{"formula": "β-Si3N4", "case": "neutral nitrogen vacancy (site 2 of 2), simulation box of 28 atoms", "xc": "PBE+D3", "remark": "doubtful", "total spin magnetic moment of the cell [μ_B]": 0.437, "largest local magnetic moment (spin contribution) [μ_B]": 0.122}
{"formula": "monoclinic NbVO5", "sg": "Cc", "case": "chlorine incorporated on the oxygen sublattice (site 5 of 5), 1-in-20 replacement", "xc": "GGA-PBEsol", "total spin magnetic moment of the cell [μ_B]": 1}
{"formula": "rutile SnO2", "sg": "P42/mnm", "case": "neutral tin vacancy, simulation box of 24 atoms", "xc": "GGA-PBEsol", "total spin magnetic moment of the cell [μ_B]": 3.975, "largest local magnetic moment (spin contribution) [μ_B]": 0.611}
{"formula": "4H-ZnS", "case": "chlorine incorporated on the sulfur sublattice (site 2 of 2), 25% Cl doping, +2.4% biaxial strain in the (0001) plane", "xc": "r²SCAN", "remark": "doubtful", "total spin magnetic moment of the cell [μ_B]": 0.225, "largest local magnetic moment (spin contribution) [μ_B]": 0.053}